Calculated properties

compound, theory, remark, result
Ge diffusion along the Σ7 (21-30)[0001] symmetric tilt grain boundary in hcp Ru, DFT-PBEsol, the same calculation in r2SCAN missed its lab check, total activation energy for diffusion along [0001] 2.49 eV; total activation energy for diffusion along [45̄10] 3.72 eV
C diffusion along the Σ11 (332)[11̄0] symmetric tilt grain boundary in fcc Cu, DFT-PBEsol, the same calculation in r2SCAN missed its lab check, "total activation energy for diffusion along [11̄0] 0.78 eV; total activation energy for diffusion along [113̄] 1.80 eV; activation energy difference relative to bulk diffusion, along the easiest direction -0.42 eV; ΔQ + E_seg for the direction of lowest activation energy, with ΔQ = Qgb − Q_bulk -1.38 eV"
migration of Ge atoms through the bulk rhodium lattice, RPBE, the same calculation in r2SCAN missed its lab check, overall diffusion activation energy (migration plus any defect formation) 2.86 eV
Mg diffusion along the Σ11 (113)[11̄0] symmetric tilt grain boundary in fcc Ir, RPBE, the same calculation in r2SCAN missed its lab check, "total activation energy for diffusion along [11̄0] 2.61 eV; total activation energy for diffusion along [332̄] 3.49 eV; activation energy difference relative to bulk diffusion, along the easiest direction -1.36 eV; ΔQ + E_seg for the direction of lowest activation energy, with ΔQ = Qgb − Q_bulk -1.60 eV"
grain boundary diffusion of Ta in bcc Mo along the Σ5(210)[001] symmetric tilt boundary, DFT-PBEsol, the same calculation in r2SCAN missed its lab check; may depend on the cell's width, "total activation energy for diffusion along [001] 2.64 eV; total activation energy for diffusion along [12̄0] 3.80 eV; activation energy difference relative to bulk diffusion, along the easiest direction -1.65 eV; ΔQ + E_seg for the direction of lowest activation energy, with ΔQ = Qgb − Q_bulk -1.78 eV"